DFT results

Calculations on the Si-terminated C54-TiSi2(111) surface with one Si atom at 4.4 Å depth replaced by F (axes a < b < c) with BEEF-vdW on rescaled rev-vdW-DF2 geometries (remark: the same calculation in rev-vdW-DF2 missed its lab check on pure metals; the clean surface is partly reconstructed) yield a F_Si defect formation energy with chemical potentials fixed by gas-phase HF minus ½ H2 for F and the elemental solid for Si of 2.09 eV.
With r2SCAN+rVV10, we obtain for one Cr atom on suspended single-layer 1H-WSe2 with two vertically aligned Se vacancies, one per face (where it lands) (remark: this method missed its lab check) a magnitude of z relative to the sheet midplane of 2.18 Å.
With r2SCAN on HSE06 geometries, we obtain for a defect pair of a Si dopant on a Ga site and a missing Ga atom (Si(Ga)–v(Ga)) in GaN (charge 0, spin 1, about C1 symmetry, nucleus: Ga with 4 N at 1.93 to 1.95 Å, 1.93 Å from the atom with the most spin) (remark: the ground state is unsure; the isotropic part lacks core polarization; in a test radical the isotropic part was over 25% off the all-electron value) an A_iso(⁶⁹Ga) of -49.5 MHz and a dipolar hyperfine coupling T(⁶⁹Ga) (A∥ = A_iso + 2T) of 1.68 MHz.
Calculations on the band of the Si-O stretch of OH bonded to Si (mixed with the bend of OH bonded to Si; motion of the slab's own bonds; one mode per cell) at the reacting site before the step O-H* + SiMe3Cl → O-SiMe2Cl* + CH4 on α-cristobalite SiO2(101) with 4.9 single silanols per nm² (1.6 nm² cell) with r2SCAN+rVV10 (remark: such values missed their lab check in r2SCAN+rVV10) yield a harmonic frequency of 907 1/cm.
Calculations on the elementary step CH3O* → CH3* + O* on β-Mo2N(001) (Mo/N termination) with harmonic transition-state theory on RPBE//rev-vdW-DF2 yield a log10 k_fwd (s⁻¹) at 200 °C of -2.9, a log10 k_fwd (s⁻¹) at 300 °C of -0.1, a log10 k_fwd (s⁻¹) at 400 °C of 1.8 and a log₁₀(k_−1/s⁻¹), reverse step, per site with θ = 1 for each reacting adsorbate, T = 300 °C of -4.1.
Calculations on the gas-phase dissociative electron attachment e⁻ + Zr(OiPr)4 → Zr(OiPr)3 + OiPr⁻ with ωB97M-V//ωB97X-D3(BJ) (remark: not checked against measurements) yield an Eth (thermochemical, 0 K) of 3.22 eV.
With r2SCAN with HSE06 band edges, we obtain for K on Ge's site in diamond-cubic Ge in Fd-3m (remark: a further charge may be stable; this method missed its lab check) a highest stable charge state of 0.00 e.
Calculations on an O atom (bonded to 2 In and 1 Ga at 1.85 to 2.20 Å) in amorphous In-Ga oxide (In:Ga = 3:1) (defect-free, quenched sample 3) with r2SCAN with semicore states (remark: such values missed their lab check; a learned potential made the glass) yield an oxygen-17 quadrupolar coupling C_Q of 4.82 MHz.
Calculations on the reaction [C5H7O2]* + Mo(MeCp)(CO)2(NO) → [C5H7O2]Mo(MeCp)(CO)(NO)* + CO (Mo(MeCp)(CO)2(NO) = dicarbonyl(methylcyclopentadienyl)(nitrosyl)molybdenum) at a full inhibitor layer of acetylacetone (enol) (bound by Hacac → C5H7O2* + ½ H2; 3.4 per nm²) on bare TiN(100) (1.78 nm² cell) with r2SCAN+rVV10 (remark: not checked against measurements; from a constrained structure, not a true saddle; its electronic state is in doubt) yield an Ea from the adsorbed state of 3.79 eV.
Calculations on the aqueous-phase oxidation of SiH2(GeH3)-GeH3 (a model cluster for SiGe) with H2O2 at the Si-Ge bond (3 further explicit waters, etchant at 1 mol/L, multistep oxidation) with ωB97M-V/SMD//B3LYP-D4 (remark: this method missed its lab check; in ωB97M-V/SMD it lies below a neighboring minimum, so is no barrier from that side) yield a free energy of activation from the separated reactants to the first transition state at 25 °C (Si–O bond formation with 2 hydrogen transfers) of 101.3 kJ/mol.
With PBE0-D3(BJ)//ωB97X-D3(BJ), we obtain for the gas-phase dissociative ionization e⁻ + AsH2(iPr) → AsH2⁺ + iPr + 2 e⁻ (remark: not checked against measurements) an Eth (thermochemical, 0 K) of 11.86 eV.
With B3LYP-D4/C-PCM with no outer waters, we obtain for MoO3(C2H5O2)⁻ (aq) (tetrahedral, singlet, ligand bound by 1 alcohol O, protonated at alcohol O; ligand, in any protonation state: ethylene glycol) an oxygen–hydrogen bond length for the most positive hydrogen of 0.977 Å, a zero-point energy of 220.1 kJ/mol and a coordination number of molybdenum of 4.